Calculated properties

Within Meep, on r2SCAN, Sc<sub>4</sub>O (Cmm2, No. 35) (gap: HSE06, wavelength: 193, period: 100, width: 30, height: 150) is found to have a polarization extinction ratio (PER) of the wire grid at 193 nm of 18.3 dB and a WGP transmission T (λ = 193 nm) of 27 %.
Ti3P-type Ta<sub>3</sub>Si was studied in DFT (r2SCAN), where its shear modulus G equals 96 GPa and its Young's modulus equals 251 GPa.
Within AMSET without the carriers' screening of phonons (r2SCAN's bands fitted to HSE06's, with spin-orbit coupling), stannite CuZn<sub>2</sub>InSe<sub>4</sub> is found to have a μ<sub>n</sub> at 600 K from AMSET of 247 cm2/V·s, a (S²σ)_max (n-type, T = 600 K, AMSET) of 5.7 μW/(cm K²), an AMSET thermopower at n = 10¹⁹ cm⁻³ and T = 600 K of -144 μV/K, a maximum n-type thermoelectric figure of merit at 600 K for an assumed κ<sub>L</sub> of 0.28, an AMSET electron mobility along the second-best axis at 600 K of 247 cm2/V·s and a 1/τ<sub>POP</sub> (electrons, pure crystal, 600 K) of 49.9 per ps.
CrTeBr (Pmmn, No. 59) was studied in Boltzmann equation in r2SCAN+rVV10, where its ratio of coherence conductivity κ<sub>c</sub> to total lattice thermal conductivity κ<sub>L</sub> at 300 K (BTE with the r2SCAN functional) equals 0.59 % and its mean phonon Γ/ω (r2SCAN+vdW, 300 K) equals 1.1 %.